DFT results

## TiGeSi in No. 123
PBEsol results
density of states within about 0.2 eV of the Fermi level: 0.817 states/eV per atom
Drude plasma energy (mean over directions): 5.395 eV
Drude plasma energy (in the basal plane): 5.465 eV
Drude plasma energy (along c): 5.252 eV
resistivity times mean free path, ρλ (mean over directions): 8.801 10⁻¹⁶ Ω m²
resistivity times mean free path, ρλ (in the basal plane): 8.570 10⁻¹⁶ Ω m²

## W₃MoC₂Si₂ in No. 156
MS0 results
density of states within about 0.2 eV of the Fermi level: 0.525 states/eV per atom

## TaNi2Cu in Pmmm
r2SCAN results
density of states within about 0.2 eV of the Fermi level: 0.691 states/eV per atom
mean Fermi velocity: 3.755 10⁵ m/s

## Al₃BP₃Sb in No. 156, at 6 gigapascals
r2SCAN results
density of states within about 0.2 eV of the Fermi level: 0.127 states/eV per atom

## MnFe₂ in No. 63
r2SCAN results
density of states within about 0.2 eV of the Fermi level: 1.128 states/eV per atom

## LaAgGa₂ in No. 166
HSE12s results
density of states within about 0.2 eV of the Fermi level: 0.394 states/eV per atom
mean Fermi velocity: 6.602 10⁵ m/s

## TiNiCuIn in No. 216
OFR2 results
density of states within about 0.2 eV of the Fermi level: 0.508 states/eV per atom
mean Fermi velocity: 3.290 10⁵ m/s

## alpha-Ta2C in P-3m1, +1.6% biaxial strain in the (11-20) plane, other dimensions held
PBEsol results
density of states within about 0.2 eV of the Fermi level: 0.245 states/eV per atom
energy relative to the unstrained cell: 13.78 meV/atom
mean in-plane stress, positive in tension: 9.676 GPa

## LaRuRh₂B in No. 123
revTPSS results
density of states within about 0.2 eV of the Fermi level: 0.705 states/eV per atom

## Ca₂PdNiZn in No. 44, biaxially strained by +1.5% in the (001) plane
r2SCAN+rVV10 results
density of states within about 0.2 eV of the Fermi level: 0.459 states/eV per atom
energy relative to the unstrained cell: 2.629 meV/atom
mean in-plane stress, positive in tension: 1.482 GPa

## Ti₅TaAu₂ in No. 115
r2SCAN results
density of states within about 0.2 eV of the Fermi level: 0.717 states/eV per atom

## SrMgAg5 in I-4m2
optB88-vdW results
density of states within about 0.2 eV of the Fermi level: 0.379 states/eV per atom

## hafnium monosulfide (HfS) in No. 194
vdW-DF-cx results
density of states within about 0.2 eV of the Fermi level: 0.289 states/eV per atom
mean Fermi velocity: 5.109 10⁵ m/s

## Y2Rh3Al in R-3m
AM05 results
density of states within about 0.2 eV of the Fermi level: 0.442 states/eV per atom

## Si₇C in No. 38, biaxially strained by -1% in the (010) plane
MS0 results
density of states within about 0.2 eV of the Fermi level: 0.051 states/eV per atom

## ZrTiZn₄ in No. 216, biaxially strained by +1.5% in the (001) plane
r2SCAN results
density of states within about 0.2 eV of the Fermi level: 0.385 states/eV per atom
spin polarisation near the Fermi level: 11.21 %
largest spin moment on one atom: 1.516 μB
energy relative to the unstrained cell: 4.868 meV/atom
mean in-plane stress, positive in tension: 3.231 GPa

## LuTi₂Mn₃ in No. 123
PBEsol results
density of states within about 0.2 eV of the Fermi level: 0.972 states/eV per atom
spin polarisation near the Fermi level: -68.67 %
largest spin moment on one atom: 1.464 μB

## CrRh₂ in No. 194, biaxially strained by -1% in the (112̄0) plane
PBEsol results
density of states within about 0.2 eV of the Fermi level: 0.788 states/eV per atom
energy relative to the unstrained cell: 4.977 meV/atom
mean in-plane stress, positive in tension: -6.201 GPa

## CaRhN in P4/mmm
WC results
density of states within about 0.2 eV of the Fermi level: 0.453 states/eV per atom
mean Fermi velocity: 6.362 10⁵ m/s

## iridium (Ir) in No. 139
HISS results
density of states within about 0.2 eV of the Fermi level: 0.542 states/eV per atom
mean Fermi velocity: 12.35 10⁵ m/s

## Ga₂AlPSb₂ in No. 156
optB88-vdW results
density of states within about 0.2 eV of the Fermi level: 0.055 states/eV per atom

## TiV₂Ga₃ in No. 65, +2.4% [010] uniaxial strain, lateral dimensions fixed
r2SCAN+SOC results
density of states within about 0.2 eV of the Fermi level: 0.504 states/eV per atom
energy relative to the unstrained cell: 5.105 meV/atom
uniaxial stress, positive in tension: 4.754 GPa

## ZrNbRe₂ in No. 123, +3.38% shear deformation between [100] and [001]
PBEsol results
density of states within about 0.2 eV of the Fermi level: 0.594 states/eV per atom
mean Fermi velocity: 5.410 10⁵ m/s
energy relative to the unstrained cell: 5.799 meV/atom
shear stress: 3.377 GPa

## NiAs-type scandium monotelluride in No. 194, under biaxial strain of +2% in the (112̄0) plane, other dimensions fixed
OFR2 results
density of states within about 0.2 eV of the Fermi level: 0.834 states/eV per atom
mean Fermi velocity: 2.924 10⁵ m/s
energy relative to the unstrained cell: 9.898 meV/atom
mean in-plane stress, positive in tension: 3.176 GPa